LiBaSr3Bi3O12 in R-3m by MACE-MPA-0+D3(BJ) (machine-learned potential) (remark: doubtful: the cell and its end members may not have kept one structure) => mixing enthalpy with respect to Im$\bar{3}$m LiBa$_4$Bi$_3$O$_{12}$ and Im$\bar{3}$m LiSr$_4$Bi$_3$O$_{12}$ -0.564 meV/atom